First-principles data

When Hf4RhIn (No. 123) is calculated with r²SCAN, the heat of formation is -0.44 eV/atom.
We ran r2SCAN+rVV10 on Sc3ZrSb4 (No. 65) and found that its unscreened Drude plasma frequency ħω_p is 3.63 eV, its smallest eigenvalue of the unscreened plasma frequency tensor is 3.54 eV, its position of the lowest plasmon resonance is 16.02 eV, its fraction of incident sunlight absorbed by an opaque specimen is 56 %, its daylight transmittance of a 10 nm film is 28 % and its hyperbolic spectral bandwidth Δ(ħω) is 0.00 eV.